Calculated properties

amorphous indium-zinc oxide (1:2 In:Zn), melt-quench model no. 7, without defects; HSE06 ΔSCF on r2SCAN geometries (remark: such values missed their lab check; a learned potential made the glass); shift in the average binding-energy separation (O 1s minus In 3d) with respect to crystalline In<sub>2</sub>O<sub>3</sub> 0.02 eV; shift in the average binding-energy separation (O 1s minus Zn 2p) with respect to crystalline ZnO -0.52 eV
amorphous Ga-Zn oxide (Ga:Zn = 5:1), O atom (neighbours Ga at 1.80 Å (which has 4 O), Ga at 1.83 Å (5 O), Zn at 2.07 Å (4 O)), defect-free, quenched sample 4, 1 eV broadening, energy scale calibrated to ZnO's measured peak; LAK with a full core hole on r2SCAN geometries (remark: such values missed their lab check; a learned potential made the glass); oxygen K-edge photoabsorption onset (defined by σ reaching 0.25 Mb) 532.42 eV; spectral centroid E<sub>c</sub> of the oxygen K-edge absorption in the range 528 to 548 eV 538.88 eV; 1st peak energy in O K-XANES (of 3 peaks) 534.2 eV; position of the 2nd of 3 oxygen K-edge absorption peaks 539.0 eV; O K-edge XAS peak energy E<sub>peak</sub> (3rd of 3) 546.8 eV
clean Mo(110) surface, O atom (bonded to C, and to Mo of the surface; one of 2 alike) of intact adsorbed dicobalt hexacarbonyl tert-butylacetylene, 0.65 nm⁻² coverage; RPBE ΔSCF on r2SCAN+rVV10 geometries (remark: not checked against measurements; partly dissociated, with a bond stretched by over 18%); ΔE<sub>B</sub>(O 1s) + Φ(adsorbate-free surface), relative to gaseous Co2(CO)6(HC≡CtBu), O bonded to C -4.13 eV
monoclinic zirconium dioxide, nearest-neighbor V<sub>O</sub>–La<sub>Zr</sub> pair, charge 0, spin 1/2, on the O site with 3 Zr at a mean 2.09 Å, about C1 symmetry, nucleus: La with 7 O at 2.24 to 3.13 Å, part of the defect, 3.38 Å from the atom with the most spin; DFT-HSE06; N↑ − N↓ in the atom's Voronoi cell 0.189 electrons; N<sub>s</sub>↑ − N<sub>s</sub>↓ in the atom's PAW sphere 0.007 electrons; PAW-sphere p spin population of the atom 0.017 electrons; d contribution to the site's PAW-sphere spin magnetisation 0.046 electrons; atomic f spin population ρ<sub>f</sub> (PAW sphere) 0.009 electrons
interstitial H near the interface of GeO2 on Ge(111), 2.2 Å into the amorphous GeO2 from interface 1, bonded to 1 O at charge +1, bonded to 1 O at charge -1; HISS (remark: one site in one model; a metastable level in HSE06; the H stays a proton, with its electrons on the stack's own atoms; the same calculation in HSE06 missed its lab check); 0/-1 CTL with respect to the VBM of Ge 0.81 eV
clean W(110) surface, Cl atom (in ClTi; bonded to Ti, and to W of the surface) of the adsorbed product of the step TiCl2* → TiCl* + Cl* (earlier: TiCl4 dissociates at its bond to Cl, then the fragment gives Cl to the face), 0.88 nm⁻² coverage; r2SCAN ΔSCF on r2SCAN+rVV10 geometries (remark: not checked against measurements; the product may have lower forms); ΔBE(Cl 2p3/2) vs. Cl bonded to Ti in TiCl<sub>4</sub>(g) (adsorbate-free surface work function Φ added) -2.13 eV; Cl 2p3/2 BE shift, initial-state part (adsorbate-free surface WF added, reference: Cl bonded to Ti in gas-phase TiCl<sub>4</sub>) 0.20 eV; Cl 2p3/2 BE shift due to final-state effects, referenced to Cl bound to Ti in TiCl<sub>4</sub> vapor (WF of the adsorbate-free surface added to the BE) -2.33 eV
gas-phase protolysis RuCp2 + CH3CH2OH → Ru(CH3CH2O)Cp + CpH; transition-state theory with Eckart tunneling on PW6B95-D3(BJ)//ωB97X-D3(BJ) (remark: the same calculation in ωB97M-V missed its lab check on rates); base-10 logarithm of the limiting high-pressure rate constant k<sub>∞</sub> in cm³ molecule⁻¹ s⁻¹ at 100 °C -43.2; base-10 logarithm of the limiting high-pressure rate constant k<sub>∞</sub> in cm³ molecule⁻¹ s⁻¹ at 200 °C -36.9; base-10 logarithm of the limiting high-pressure rate constant k<sub>∞</sub> in cm³ molecule⁻¹ s⁻¹ at 300 °C -32.8; base-10 logarithm of the limiting high-pressure rate constant k<sub>∞</sub> in cm³ molecule⁻¹ s⁻¹ at 400 °C -30.0
HfZrO4 in Pc, La on Zr's site next to Y on Hf's site, polar orthorhombic phase, Hf and Zr in alternate (001) planes, charge -1, spin 1/2, about C1 symmetry, nucleus: Hf with 7 O at 2.01 to 2.34 Å, 2.06 Å from the atom with the most spin; r2SCAN on HSE06 geometries (remark: this charge is never the stable one); N↑ − N↓ in the atom's Voronoi cell -0.010 electrons
NH<sub>2</sub>NH adsorbed on Ir(111) with a precoverage of 2.9 PF<sub>3</sub> nm⁻², surface cell area 1.03 nm²; rev-vdW-DF2; minimum adsorbate–surface N–Ir distance 2.10 angstrom; r(N–H) within the adsorbate 1.03 angstrom; N-N bond length of the adsorbed species 1.45 angstrom
aluminum arsenide (AlAs), point defect F<sub>i</sub>, in the q = -1 charge state; DFT-r2SCAN; fluorine–arsenic separation for the 2nd through 5th closest neighboring arsenic atoms 2.93 angstrom; k<sub>stretch</sub>(F–As) for the 2nd–5th closest As atoms to F 2.1 eV/Å²; separation between fluorine and its 6th closest neighboring arsenic atom 3.13 angstrom; bond-stretching force constant k between F and its 6th closest As atom 1.0 eV/Å²
polar orthorhombic ZrO<sub>2</sub> with Ce substituting for 6.25% of the cations, (001) thin film, in-plane biaxial strain +3%, one Zr<sub>30</sub>Ce<sub>2</sub>O<sub>64</sub> quasirandom supercell, homogeneous ferroelectric switching along the polar/spacer layer-exchange path; r2SCAN+rVV10; transition-state cell volume normalized per cation site 36.03 Å3; calculated bandgap energy (at the transition state) 2.30 eV
dimer-reconstructed Ge(100)-(2×1) surface with each dimer atom capped by one H, etch step (*Ge)GeF3 + F(g) → *Ge• + GeF4(g) (F• breaking the last Ge-Ge back bond; once the site has reacted with 2 HF), 1.28 nm² surface cell; r2SCAN+rVV10; zero-point energy correction to the reaction energy, from separated reactants to separated products 0.05 eV
monoclinic HfO2 in P21/c, Lu on Hf's site next to Ta on Hf's site, charge -1, spin 1/2, about C1 symmetry, nucleus: Ta with 7 O at 2.00 to 2.24 Å, part of the defect and with the most spin; DD-PBE0 on HSE06 geometries; N↑ − N↓ in the atom's Voronoi cell 0.673 electrons
amorphous SiO<sub>2</sub> with a surface OH density of 4.1 nm⁻², reaction O-H* + O-Sn(OMe)3* → (O)2Sn(OMe)2* + MeOH (later ligand exchange; following O-H* + Sn(OMe)4 → O-Sn(OMe)3* + MeOH; the grafted Sn is bonded to one O and one OH of the surface), 1.45 nm² supercell; RPBE//r2SCAN+rVV10 (remark: r2SCAN+rVV10 missed its lab check on barriers; one patch of a glass that a learned potential made); E<sub>a</sub> 0.60 eV; activation barrier for the reverse reaction, starting from the adsorbed products 0.51 eV; maximum rise in energy from any state to a later one on the full reaction and desorption profile 0.60 eV
supported Pd_4 cluster on θ-TaN(0001) terminated by a complete NH layer at the next N positions, minimum-energy configuration found, non-reacted with the surface; r2SCAN+rVV10 (remark: this method missed its lab check; the program warned about an electronic state; the slab's magnetism may be an artefact; an idealized termination); energy released per atom when isolated adatoms aggregate into the cluster (positive if exothermic) 1.01 eV; dissociation energy for loss of one atom as an isolated adatom 1.96 eV; average binding energy per atom of the supported cluster, free-atom reference (positive = bound) 2.37 eV
hydrolytic cleavage of the titanium–oxygen bond of the TiO<sub>2</sub> model compound TiF<sub>3</sub>-OTi(OH)<sub>3</sub> by H2O in an aqueous medium, pure-water hydrolysis, 3 explicit water molecules added; LC-ωPBE-D3(BJ)/SMD//B3LYP-D4 (remark: this method missed its lab check; the metal has fewer neighbors than in many solids, so may react far more easily than its film; the metal may hold too few waters; ωB97M-V's barriers on metals are below measured ones; forms with a further bridge, which can be much lower, were left out); maximum Gibbs energy rise from the reactants or any minimum to a later transition state at 25 °C 47.4 kJ mol⁻¹; per-bond log10 TST rate (rate in s⁻¹) in water alone at T = 25 °C 4.5
the aqueous cleavage of the Si-Si bond of Si(OH)3-Si(SiH3)2GeH3 (a cluster model of SiGe) by HF, 3 further explicit waters, etchant at 1 mol/L, associative path; PBE0-D3(BJ)/SMD//B3LYP-D4 (remark: this method missed its lab check; the change with temperature is unreliable); base-10 logarithm of the per-bond Eyring rate in s⁻¹ at 80 °C and an etchant concentration of 1 mol L⁻¹ 3.8
amorphous gallium-zinc oxide (1:2 Ga:Zn), O atom (bonded to 1 Ga and 3 Zn; 2.97 Å from the defect) at an O vacancy holding one H (charge +1; as H on metal; the missing O was bonded to 1 Ga and 3 Zn; nearest metals Zn at 1.8 Å, Zn at 1.9 Å, Zn at 2.8 Å, Ga at 3.0 Å and Zn at 3.2 Å); DFT-r2SCAN (remark: such values missed their lab check; a learned potential made the glass; includes a lasting rearrangement of the glass); ¹⁷O quadrupolar coupling constant C_Q -3.69 MHz; electric-field-gradient (EFG) asymmetry η 0.83
vapor-phase conversion of RhCl(PF3)2 and SiH(CH3)3 into RhH(PF3)2 and SiCl(CH3)3 by exchange of ligands; ωB97X-D3(BJ); molar reaction entropy Δ<sub>r</sub>S at T = 298 K and p = 1 bar 4.0 J/(mol K); change in zero-point energy on reaction -3.1 kJ mol⁻¹
the third transition state in the aqueous oxidation of the Ge-Si bond of Ge(SiH3)2(OH)-SiH3 (a cluster model of SiGe) by H2O2 with HCl, 3 further explicit waters, etchant at 1 mol/L, its parts already together, multistep oxidation; at this point: Ge-O forms, O-O breaks and 2 H transfers; B3LYP-D4/C-PCM; internuclear distance of the scissile Ge–Si bond to the leaving group 3.052 angstrom; magnitude of the imaginary wavenumber 227 cm⁻¹; length of the partially formed Ge-O bond 2.595 angstrom; bond angle between the attacking and departing groups 34 degrees
beta-Ga2O3 in C2/m, Be on Ga's site next to Fe on Ga's site, in its lowest form at each charge; DFT-HSE06 (remark: the supercell may bias an open shell's anisotropy; not checked against measurements); ΔE<sub>f</sub> (q = +1, E<sub>F</sub> = E<sub>VBM</sub>) at a hydrostatic volume change ΔV/V<sub>0</sub> = -1.5% -150 meV; ΔE<sub>f</sub> (q = +1, E<sub>F</sub> = E<sub>VBM</sub>) at a hydrostatic volume change ΔV/V<sub>0</sub> = +1.5% 138 meV; ΔE<sub>form</sub> (-2% biaxial strain, (001) plane, q = +1, E<sub>F</sub> at VBM) -507 meV; ΔE<sub>form</sub> (+2% biaxial strain, (001) plane, q = +1, E<sub>F</sub> at VBM) 568 meV; formation energy change ΔE<sub>form</sub> at the VBM for defect charge +1 (uniaxial stress ∥ [100], -1% strain) -66 meV; formation energy change ΔE<sub>form</sub> at the VBM for defect charge +1 (uniaxial stress ∥ [100], +1% strain) 66 meV
bare, unpassivated amorphous Al<sub>2</sub>O<sub>3</sub>, C atom (in CH3; bonded to 3 H, and to Al of the surface) of reacted SiMe3(NMe2) (split into C4H12NSi (on Al and O) and CH3 (on Al)), 0.90 nm⁻² coverage; r2SCAN on r2SCAN+rVV10 geometries (remark: one small patch, and a learned potential made the glass; other products may be lower); Bader effective charge of carbon in the ground state -0.70 e; Bader charge of C with the core hole (hole charge included) -1.34 e; Bader electron gain ΔN of the adsorbate in response to core ionization (overestimates the transferred charge) 0.16
wurtzite ZnO in P63mc, In on Zn's site next to a vacancy of O, net spin 1 μB at charge +2 and 0 μB at charge +1; r2SCAN + one-dimensional multiphonon theory with HSE06 coupling (remark: one charge is never the lowest (negative U); the pair isn't bound at some charges; one charge would lose its carrier to a band; other routes probably dominate; such values missed their lab check badly, and real capture can be far faster); electron capture cross section by direct multiphonon emission at 300 K for the defect in charge state +2 1.6e-14 cm²
aluminum nitride (AlN), nearest-neighbor O<sub>N</sub>–Ge<sub>Al</sub> pair, charge -1, spin 1/2, about C1 symmetry, nucleus: Al with 4 N at 1.87 to 1.90 Å, 5.04 Å from the atom with the most spin; r2SCAN on HSE06 geometries (remark: this charge is never the stable one); ²⁷Al quadrupolar coupling constant 2.62 MHz; N↑ − N↓ in the atom's Voronoi cell 0.006 electrons
hexagonal titanium silicon carbide (Ti<sub>3</sub>SiC<sub>2</sub>) in P6<sub>3</sub>/mmc, no. 194, Mo diffusion by exchange with a vacancy, on the Si sublattice, in a pair with one Si vacancy; RPBE on r2SCAN geometries (remark: not checked against measurements; activation energies built on it missed their lab check); migration barrier within the (001) plane 0.93 eV; energy of the highest solute–vacancy exchange transition state above the lowest-energy solute–vacancy pair 0.93 eV
a-InGaZnO<sub>4</sub> obtained at a quenching rate of 3 K ps⁻¹, O atom (bonded to 2 In, 1 Ga and 1 Zn at 1.88 to 2.25 Å), melt-quench model no. 6, without defects; DFT-r2SCAN (remark: such values missed their lab check; a learned potential made the glass); ¹⁷O quadrupolar coupling constant C_Q -2.45 MHz; electric-field-gradient (EFG) asymmetry η 0.80
initially unpassivated GaN(10-10) with chlorine adsorbed to an areal density of 4.1 atoms/nm², 0.99 nm² surface cell; r2SCAN+rVV10 (remark: from a provisional projection); ICOHP(Cl-N), mean for added Cl bonded to 1 N -6.79 eV; ICOBI-derived mean bond order of Cl–N bonds formed by added Cl having 1 N in the first coordination shell 0.96
hafnon (hafnium silicate), point defect Sn<sub>Hf</sub>, charge -1, spin 1/2, about D2d symmetry, nucleus: O with 1 Si at 1.62 Å and 2 Hf at 2.08 to 2.32 Å, 4.59 Å from the atom with the most spin, mean of 4 alike; PBEsol on HSE06 geometries (remark: this charge is never the stable one); isotropic part of the ¹⁷O hyperfine tensor -10.9 MHz; anisotropic ¹⁷O hyperfine coupling constant b (A∥ = a + 2b) -1.51 MHz; oxygen-17 quadrupole coupling constant (QCC) -2.58 MHz; N↑ − N↓ in the atom's Voronoi cell 0.010 electrons
gas-phase abstraction Rh(EtCp)(chd) + F → Rh(cyclo[CH2CHCHCHCHCH])(EtCp) + HF, chd: 1,3-cyclohexadiene; collision theory for hard spheres 5 Å across (remark: not checked against measurements; no saddle was found, and the real rate may be far lower); log10 of an upper limit on the rate constant (cm³ molecule⁻¹ s⁻¹) at 100 °C in the high-pressure limit -9.3; log10 of an upper limit on the rate constant (cm³ molecule⁻¹ s⁻¹) at 200 °C in the high-pressure limit -9.2; log10 of an upper limit on the rate constant (cm³ molecule⁻¹ s⁻¹) at 300 °C in the high-pressure limit -9.2; log10 of an upper limit on the rate constant (cm³ molecule⁻¹ s⁻¹) at 400 °C in the high-pressure limit -9.2
reaction Ru(CH3)Cp(CO)2* → Ru(CH3)(CO)2* + (Cp)* on Ru(0001) precovered with 7.5 CO per nm², surface cell area 1.59 nm²; harmonic transition-state theory on RPBE//rev-vdW-DF2 (remark: the barrier may be too high, as the path starts above the reactants' lowest state; the path may rise further; only an estimate, as no saddle converged; may be too fast, as any rise to the separated fragments isn't counted; the reactant is unbound in this method, so this means little); base-10 logarithm of the forward reaction rate constant in s⁻¹ at 200 °C -5.9; base-10 logarithm of the forward reaction rate constant in s⁻¹ at 300 °C -2.6; base-10 logarithm of the forward reaction rate constant in s⁻¹ at 400 °C -0.3
Si dangling bond with three Si back-bonds in the near-interface region of Si(001) covered by HfSiO<sub>4</sub>, 0.5 Å into the Si from interface 2, the lower (001) face of Si against HfSiO4, total charge 0, reaction: Si-Cl + H2O → Si-OH + HCl; DFT-HSE06 (remark: one path at one site in one model; more than one step, with one saddle converged; not checked against measurements); activation barrier in the forward direction 1.40 eV
4H-silicon carbide in P6<sub>3</sub>mc, no. 186, nearest-neighbor Sc<sub>Si</sub>–C<sub>Si</sub> pair, 4H polytype, charge -1, C1 symmetry, local vibrational mode: the 2nd highest of 5, mostly of atoms other than the defect's C, in a phonon gap; DFT-r2SCAN; mode KE fraction on C at 1.71 Å from the defect C (maximum over 2 such atoms) 0.21; E<sub>kin</sub>(atom)/E<sub>kin</sub>(mode) for one C at 1.65 Å from the defect C 0.20; fraction of the mode's kinetic energy on a C atom 1.71 Å from the defect C (smaller fraction of 2 such atoms) 0.06